| formula | space group | functional | remark | energy of formation [eV per atom] |
|---|---|---|---|---|
| PtGeTe | Pmn21 | PET-MAD-S 1.6 (machine-learned potential) | - | -0.49 |
| Ba6Se3TeS2 | C2/m | WC | doubtful: it includes the strain energy of another functional's geometry | -2.01 |